When trigonal PbSi2CGe2 [P3m1] (on the lattice of SnSi2CGe2) is calculated with PW91, the near-Fermi-level density of states (DOS, window half-width ≈ 0.2 eV) is 0.281 states/eV per atom. We ran DFT-PBEsol on BiP3Se2Te4 [Imm2] (at 2 GPa) and found that its near-Fermi-level density of states (DOS, window half-width ≈ 0.2 eV) is 0.521 states/eV per atom. We ran vdW-DF-cx on hexagonal NbSeTe [P6_3mc] and found that its near-Fermi-level density of states (DOS, window half-width ≈ 0.2 eV) is 1.031 states/eV per atom. When orthorhombic Fe2Pt3Ni3 [Cmmm] (at 10 GPa) is calculated with DFT-PBE, the near-Fermi-level density of states (DOS, window half-width ≈ 0.2 eV) is 0.830 states/eV per atom, the DOS spin polarization near E_F is -54.64 % and the maximum site-projected spin moment is 3.048 Bohr magnetons. When tetragonal NiFe7N2 [P4/mmm] is calculated with DFT-PBE, the near-Fermi-level density of states (DOS, window half-width ≈ 0.2 eV) is 0.921 states/eV per atom, the DOS spin polarization near E_F is -51.78 % and the maximum site-projected spin moment is 2.964 Bohr magnetons. We ran DFT-PBE on tetragonal Fe2Pd [I4/mmm] and found that its near-Fermi-level density of states (DOS, window half-width ≈ 0.2 eV) is 0.802 states/eV per atom, its mean Fermi velocity ⟨v_F⟩ is 3.513 10⁵ m/s, its DOS spin polarization near E_F is -59.39 % and its maximum site-projected spin moment is 2.719 Bohr magnetons. We ran rVV10 on orthorhombic AlB3N2As2 [Pmm2] and found that its near-Fermi-level density of states (DOS, window half-width ≈ 0.2 eV) is 0.233 states/eV per atom. We ran DFT-PBE on rock-salt scandium bismuthide (-0.5% uniaxial strain along [111]) and found that its near-Fermi-level density of states (DOS, window half-width ≈ 0.2 eV) is 0.195 states/eV per atom, its mean Fermi velocity ⟨v_F⟩ is 6.448 10⁵ m/s, its strain-induced change in total energy is 0.124 meV/atom and its uniaxial stress (+ tensile, − compressive) is -0.283 GPa. We ran PBE+SOC on orthorhombic VW3 [Cmmm] (+1% biaxial strain in the (001) plane) and found that its near-Fermi-level density of states (DOS, window half-width ≈ 0.2 eV) is 0.463 states/eV per atom. When rhombohedral CdGePAs [R3m] (at 2 GPa) is calculated with PBE+D3(BJ), the near-Fermi-level density of states (DOS, window half-width ≈ 0.2 eV) is 0.186 states/eV per atom and the mean Fermi velocity ⟨v_F⟩ is 3.948 10⁵ m/s. When tetragonal ZrGeN2 [P4/mmm] is calculated with DFT-PBEsol, the near-Fermi-level density of states (DOS, window half-width ≈ 0.2 eV) is 0.389 states/eV per atom, the mean Fermi velocity ⟨v_F⟩ is 6.979 10⁵ m/s, the Voigt–Reuss–Hill shear modulus is 81.74 GPa, the Young's modulus E in the Hill approximation is 215.2 GPa, the C11 is 340.1 GPa and the C12 is 140.8 GPa. When RhCuAl2 [P4/mmm] (on the lattice of NiCuAl2) is calculated with AM05, the near-Fermi-level density of states (DOS, window half-width ≈ 0.2 eV) is 0.271 states/eV per atom and the mean Fermi velocity ⟨v_F⟩ is 7.445 10⁵ m/s. We ran DFT-PBE on TiMoN2 [P3m1] (-1% biaxial strain in the (0001) plane) and found that its near-Fermi-level density of states (DOS, window half-width ≈ 0.2 eV) is 0.514 states/eV per atom, its DOS spin polarization near E_F is -9.07 %, its maximum site-projected spin moment is 0.189 Bohr magnetons, its strain-induced change in total energy is 4.035 meV/atom and its average in-plane stress (σ_xx + σ_yy)/2 (tensile > 0) is -6.385 GPa. We ran DFT-PBEsol on orthorhombic Co2Pd [Immm] (-1.5% biaxial strain in the (001) plane) and found that its near-Fermi-level density of states (DOS, window half-width ≈ 0.2 eV) is 1.076 states/eV per atom, its mean Fermi velocity ⟨v_F⟩ is 2.899 10⁵ m/s, its DOS spin polarization near E_F is -75.55 %, its maximum site-projected spin moment is 1.740 Bohr magnetons and its average in-plane stress (σ_xx + σ_yy)/2 (tensile > 0) is -5.690 GPa. When WMoCo6 [P-6m2] is calculated with DFT-PBEsol, the near-Fermi-level density of states (DOS, window half-width ≈ 0.2 eV) is 0.797 states/eV per atom, the DOS spin polarization near E_F is -2.93 % and the maximum site-projected spin moment is 0.289 Bohr magnetons. We ran LAK on TiMoAl [F-43m] and found that its near-Fermi-level density of states (DOS, window half-width ≈ 0.2 eV) is 1.483 states/eV per atom and its mean Fermi velocity ⟨v_F⟩ is 2.041 10⁵ m/s.